First-principles data

1. intermediate of the gas-phase ligand exchange Ti(N(CH3)2)4 + SiH2I2 → Ti(N(CH3)2)3I + SiH2IN(CH3)2, singlet, with both the reactant and the product bonds: PBE0-D3(BJ)//ωB97X-D3(BJ) (remark: not checked against measurements) enthalpy at 298 K relative to the separated reactants -26.1 kJ/mol
2. underdense amorphous InGaZnO4 of density 5.24 g/cm³, O atom (neighbours Ga at 1.86 Å (which has 3 O), Zn at 1.99 Å (4 O), In at 2.09 Å (5 O); 2.78 Å from the defect) at an O vacancy (charge 0; the missing O was bonded to 2 Ga and 1 Zn; nearest metals Ga at 1.3 Å, Ga at 1.5 Å, Zn at 3.1 Å, Ga at 3.9 Å and In at 3.9 Å), spectral broadening 1 eV, measured ZnO peak used as the energy calibration standard: r²SCAN with half a core hole (remark: such values missed their lab check; a learned potential made the glass) onset of the O K-edge absorption (where the cross-section reaches 0.25 Mb) 531.25 eV, centroid of the O K-edge absorption (over 528 to 548 eV) 538.69 eV, peak energy of the O K-edge absorption (1st of 4 peaks) 534.0 eV, peak energy of the O K-edge absorption (2nd of 4 peaks) 538.1 eV, peak energy of the O K-edge absorption (3rd of 4 peaks) 539.4 eV, peak energy of the O K-edge absorption (4th of 4 peaks) 543.6 eV
3. low quartz (SiO2), Hg_Si defect, charge -1, spin 1/2, about C2 symmetry, nucleus: Si with 4 O at 1.60 to 1.62 Å, 6.23 Å from the atom with the most spin, mean of 2 alike: HSE06 hybrid DFT (remark: the isotropic part lacks core polarization) isotropic ²⁹Si hyperfine coupling a -1.64 MHz, axial ²⁹Si hyperfine coupling b (A∥ = a + 2b) -0.28 MHz
4. hydroxylated monoclinic HfO2(-111), with 2.3 terminal OH and 2.3 bridging OH per nm², surface Hf atom (bonded to H and 6 O; 2.1 Å below the adsorbate-free surface's top heavy atom) beside intact adsorbed AlHMe2, coverage 0.76 per nm²: HSE06 ΔSCF on r²SCAN+rVV10 geometries (remark: its lab check passed, but had no case like this; a bond of the surface opens; less sure for a transition metal in a compound) core-level Hf 4f7/2 binding-energy shift (relative to the substrate's own line) 0.00 eV
5. amorphous Ga-Zn oxide (Ga:Zn = 1:5), O atom (bonded to 1 Ga and 2 Zn; 2.54 Å from the defect) at interstitial H (charge -1; as H on metal; nearest metals Zn at 1.6 Å, Zn at 1.7 Å, Zn at 2.8 Å, Zn at 3.1 Å and Zn at 3.2 Å): HSE06 on r²SCAN geometries (remark: such values missed their lab check; a learned potential made the glass; usually not the lowest form at this charge; includes a lasting rearrangement of the glass; the sign means little, as η is near 1) quadrupole coupling C_Q of ¹⁷O -4.33 MHz
6. Si-I, nearest-neighbor Au_Si–Li_i pair, μ_tot(q = +1) = 3 μB, μ_tot(q = 0) = 2 μB: DD-r²SCAN (remark: the spin is unsure; such values missed their lab check) relaxation energy (charge +1, from the geometry of charge 0) 0.09 eV, Huang Rhys factor (charge +1, from the geometry of charge 0) 3.6, effective phonon energy (charge +1, along the +1/0 configuration coordinate) 25 meV, relaxation energy (charge 0, from the geometry of charge +1) 0.09 eV, Huang Rhys factor (charge 0, from the geometry of charge +1) 3.6, effective phonon energy (charge 0, along the +1/0 configuration coordinate) 25 meV
7. a-MgSiO3, reaction Mg-O + HCl → Mg-Cl + H-O of one molecule with one Mg-O bond, at one typical 2.35 Å bond of the attacked MgO6 unit, leaving-group O attached to 1 Si and 3 Mg, its other bonds at 79°, 113° and 126° to this one: rev-vdW-DF2 on r²SCAN+rVV10 geometries (remark: the same calculation in r2SCAN+rVV10 missed its lab check on reaction energies; a learned potential made the glass; other bonds change too; the search is unsure in glasses with a metal; the molecule splits at another bond first) reaction energy (from the free gas and the empty glass, negative if favourable) 1.08 eV
8. bare (111)-oriented Cu, band of the rock of CH3 bonded to Si (the highest in wavenumber of 3 such; 3 modes per cell) at the reacting site after the step SiMe3(NMe2) → SiMe3* + NMe2*, cell area 0.9 nm²: r²SCAN+rVV10 (remark: such values missed their lab check in r2SCAN+rVV10; the product may have lower forms) harmonic wavenumber of the band's lowest mode 831 cm-1, harmonic wavenumber of the band's highest mode 848 cm-1
9. amorphous oxide of In and Zn in the atomic ratio 2:1, O atom (bonded to 2 In and 1 Zn; to 3 In and 1 Zn without the defect; 1.91 Å from the defect) at interstitial H (charge -1; as a hydroxyl; nearest metals Zn at 2.4 Å, In at 2.5 Å, Zn at 2.6 Å, In at 2.8 Å and In at 3.1 Å): r2SCAN meta-GGA (remark: not checked against measurements; a learned potential made the glass; metals trap two of the electrons, and in HSE06 such forms are almost never as stable as charge +1; includes a lasting rearrangement of the glass; without the cell's charged background, about 0.2 eV higher per unit of positive charge; with the core hole its sign may differ) initial-state O 1s binding-energy shift (relative to its element's mean in the defect-free film) -0.41 eV, initial-state O 1s binding-energy shift (relative to the same atom without the defect) -0.56 eV
10. SiH3SiH2SiH2 adsorbed on the Si-terminated (111) face of NiSi2 after preadsorption of 5.2 CH2CHCH2 species per nm², surface cell area 1.15 nm²: rev-vdW-DF2 (remark: the surface itself rearranges; the layer has a lower arrangement that the search missed; the search may have missed a lower arrangement of the layer) shortest bond from adsorbate Si to surface Si 2.38 Å, longest Si-H bond length within the adsorbate 1.50 Å, longest Si-Si bond length within the adsorbate 2.36 Å
11. amorphous oxide of In and Ga in the atomic ratio 1:2, Ga atom (bonded to 4 O; 3.05 Å from the defect) at interstitial H (charge -1; as H on metal; nearest metals In at 1.8 Å, In at 1.9 Å, Ga at 2.6 Å, Ga at 3.0 Å and Ga at 3.1 Å): LAK on r²SCAN geometries (remark: such values missed their lab check; a learned potential made the glass; usually not the lowest form at this charge; includes a lasting rearrangement of the glass; the sign means little, as η is near 1) quadrupole coupling C_Q of ⁷¹Ga 11.5 MHz
12. amorphous In-Ga-Zn oxide (In:Ga:Zn = 2:1:2), Ga atom (bonded to 4 O; 2.67 Å from the defect) at an O vacancy with one H 3.5 Å away (charge -1; as H on metal; the missing O was bonded to 2 In and 1 Zn; the metals nearest to the vacant site are In at 1.6 Å, Zn at 1.7 Å, Zn at 1.8 Å, In at 3.6 Å and Zn at 4.0 Å): r2SCAN meta-GGA (remark: such values missed their lab check; a learned potential made the glass; metals trap two of the electrons, and in HSE06 such forms are almost never as stable as charge +1) quadrupole coupling C_Q of ⁷¹Ga 14.9 MHz, field-gradient asymmetry η 0.58